Task: estimate the r2SCAN meta-GGA result for a neutral La vacancy defect (VLa) in LaMo6Se8 [R-3, #148] (La-rich regime).
Answer: defect formation enthalpy ΔHf 5.15 eV

Q: What does r2SCAN meta-GGA give for a neutral Hg vacancy defect (VHg) in EuHgSn [P63mc, #186] (Hg-rich regime)?
A: The defect formation enthalpy ΔHf is 0.91 eV.

Task: estimate the r2SCAN meta-GGA result for a neutral La vacancy defect (VLa) in LaCu2In [Fm-3m, #225] (La-rich regime).
Answer: defect formation enthalpy ΔHf 0.93 eV

Task: estimate the r2SCAN meta-GGA result for a neutral Ga vacancy defect (VGa) in GaAl2As3 [Cc, #9] (Ga-rich regime).
Answer: defect formation enthalpy ΔHf 4.16 eV

Task: estimate the r2SCAN meta-GGA result for a neutral Tb vacancy defect (VTb) in Tb5Ru19P12 [P-62m, #189] (3g site at (0.18, 0, 0.5), under Tb-rich conditions).
Answer: defect formation enthalpy ΔHf 4.30 eV

Q: What does r2SCAN meta-GGA give for a neutral Fe vacancy defect (VFe) in Fe5Si [P-3m1, #164] (Wyckoff position 2d (1/3, 2/3, 0.68), Fe-rich conditions)?
A: The defect formation enthalpy ΔHf is 1.34 eV.

Q: What does r2SCAN+rVV10 give for a neutral Bi vacancy defect (VBi) in Bi3Se4 [R-3m, #166] (3a site (0, 0, 0), Bi-rich conditions)?
A: The defect formation enthalpy ΔHf is -1.04 eV.

Q: What does r2SCAN+rVV10 give for a neutral Sb vacancy in Bi3SbTe6 [R-3m] (Sb-rich)?
A: The defect formation enthalpy ΔHf is 1.46 eV.

Task: estimate the r2SCAN+U result for a neutral Pd vacancy defect (VPd) in delafossite PdCrO2 (Pd-rich regime).
Answer: defect formation enthalpy ΔHf 1.55 eV

Task: estimate the r2SCAN+rVV10 result for a neutral Mo vacancy defect (VMo) in WMo3S8 [P-6m2, #187] (Wyck. 1b, frac. coords. 0 0 0.5, Mo-rich environment).
Answer: defect formation enthalpy ΔHf 7.42 eV

Q: What does r2SCAN+U give for a neutral O vacancy defect (VO) in nickel chromite (NiCr2O4) [Ima2, #46] (8c position, (x, y, z) = (0.03, 0.74, 1.0), oxygen-rich environment)?
A: The defect formation enthalpy ΔHf is 5.38 eV.

Q: What does r2SCAN meta-GGA give for a neutral Li vacancy defect (VLi) in low-temperature argyrodite Li6PS5I (4a site (0.2, 0.32, 0.01), Li-rich conditions)?
A: The defect formation enthalpy ΔHf is 3.73 eV.

Q: What does r2SCAN+rVV10 give for a neutral Te vacancy defect (VTe) in HfGeTe4 [Cmc21, #36] (4a site (0, 0.48, 0.47), Te-rich conditions)?
A: The defect formation enthalpy ΔHf is 0.62 eV.

Q: What does r2SCAN meta-GGA give for a neutral Cu vacancy defect (VCu) in Cu5SnO4(BO3)2 [P21/c, #14] (Wyck. 2b, frac. coords. 0.5 0 0, Cu-rich environment)?
A: The defect formation enthalpy ΔHf is 2.40 eV.

Task: estimate the r2SCAN meta-GGA result for a neutral Al vacancy defect (VAl) in Ag2GaAlO4 [P-3m1, #164] (Al-rich regime).
Answer: defect formation enthalpy ΔHf 11.52 eV

Task: estimate the r2SCAN meta-GGA result for a neutral O vacancy in BiScO3 [Pnma] (site 8d at 0.01 0.65 0.47, O-rich).
Answer: defect formation enthalpy ΔHf 4.59 eV

Q: What does r2SCAN meta-GGA give for a neutral Yb vacancy defect (VYb) in YbIn3 [Pm-3m, #221] (Yb-rich regime)?
A: The defect formation enthalpy ΔHf is 2.24 eV.

Q: What does r2SCAN meta-GGA give for a neutral P vacancy defect (VP) in ZrOsP [P-62m, #189] (1a site (0, 0, 0), P-rich conditions)?
A: The defect formation enthalpy ΔHf is 1.59 eV.

Q: What does r2SCAN meta-GGA give for a neutral Ge vacancy defect (VGe) in SnGe3 [P-4m2, #115] (2g site at (0, 0.5, 0.27), under Ge-rich conditions)?
A: The defect formation enthalpy ΔHf is 2.01 eV.

Task: estimate the r2SCAN meta-GGA result for a neutral Pd vacancy defect (VPd) in Y2Pd [Pnma, #62] (Pd-rich regime).
Answer: defect formation enthalpy ΔHf 2.78 eV

Task: estimate the r2SCAN+U result for a neutral O vacancy defect (VO) in double perovskite barium manganese tungstate [Fm-3m, #225] (O-rich regime).
Answer: defect formation enthalpy ΔHf 5.71 eV

Task: estimate the r2SCAN meta-GGA result for a neutral Ga vacancy defect (VGa) in GaAl3O6 [R-3, #148] (Ga-rich regime).
Answer: defect formation enthalpy ΔHf 9.87 eV

Q: What does r2SCAN meta-GGA give for a neutral B vacancy defect (VB) in Y3WB7 [Cmcm, #63] (4c position, (x, y, z) = (0, 0.46, 0.25), boron-rich environment)?
A: The defect formation enthalpy ΔHf is 2.42 eV.

Task: estimate the r2SCAN meta-GGA result for a neutral Sc vacancy defect (VSc) in Sc2Ni2Si3 [Cmcm, #63] (4c position, (x, y, z) = (0, 0.05, 0.25), scandium-rich environment).
Answer: defect formation enthalpy ΔHf 3.61 eV

Task: estimate the r2SCAN+U result for a neutral P vacancy defect (VP) in CrVO4-type iron phosphate (P-rich regime).
Answer: defect formation enthalpy ΔHf 11.76 eV

Task: estimate the r2SCAN meta-GGA result for a neutral Pt vacancy defect (VPt) in L12 Pt3Zn (Pt-rich regime).
Answer: defect formation enthalpy ΔHf 1.38 eV

Q: What does r2SCAN meta-GGA give for a neutral Nb vacancy in Nb4AlC3 [P63/mmc] (site 4e at 0 0 0.16, Nb-rich)?
A: The defect formation enthalpy ΔHf is 3.70 eV.

Task: estimate the r2SCAN meta-GGA result for a neutral N vacancy defect (VN) in eta-Nb3Fe3N (N-rich regime).
Answer: defect formation enthalpy ΔHf 3.58 eV

Task: estimate the r2SCAN meta-GGA result for a neutral Si vacancy defect (VSi) in Pt6Si5 [P21/m, #11] (lattice site 2e, (x, y, z) = (0.68, 0.25, 0.72), at the Si-rich chemical potential) (remark: ends as Pt on Si's site beside a vacancy of Pt).
Answer: defect formation enthalpy ΔHf 1.36 eV

Task: estimate the r2SCAN meta-GGA result for a neutral Ir vacancy defect (VIr) in ScIr3B4 [P63/m, #176] (Ir-rich regime).
Answer: defect formation enthalpy ΔHf 3.36 eV

Task: estimate the r2SCAN+rVV10 result for a neutral Zn vacancy defect (VZn) in Zn2TeSe [I-42d, #122] (Zn-rich regime).
Answer: defect formation enthalpy ΔHf 2.92 eV

Task: estimate the r2SCAN+rVV10 result for a neutral Pd vacancy in K4PdP2S8 [P-1] (Pd-rich).
Answer: defect formation enthalpy ΔHf 2.56 eV